{"compound": "calcium tin oxide (Ca₆SnO₈)", "space_group": "Fm3̄m", "system": "Fe_Sn, substituted fraction x = 1/4", "method": "SCAN+rVV10", "M_tot per cell [Bohr magnetons]": 2, "highest spin moment of any atom [Bohr magnetons]": 1.773}